Computed values

Calculations on Sc2GaAl3N6 [Cm] with PET-OMAD-S (machine-learned potential) yield an E − E(C2/m order, 57% unlike pairs) of -18.32 meV per atom.